Task: estimate the rev-vdW-DF2 result for substitutional Hf at a top-layer Si site of the Si-terminated CoSi2(111) surface.
Answer: height h of Hf above the top atoms of the bare surface 0.37 Å, off-center displacement of Hf 0.37 Å, nearest Hf–Co separation 2.44 Å, nearest Hf–Si separation 2.84 Å, Hf Bader charge 1.26 e and maximum host-atom displacement 0.02 Å

Task: estimate the rev-vdW-DF2 result for Hf in place of one Al atom in the top plane of the Al-terminated RuAl(100) surface.
Answer: height h of Hf above the top atoms of the bare surface 0.23 Å, off-center displacement of Hf 0.23 Å, nearest Hf–Ru separation 2.56 Å, nearest Hf–Al separation 3.02 Å, Hf Bader charge 1.17 e and maximum host-atom displacement 0.07 Å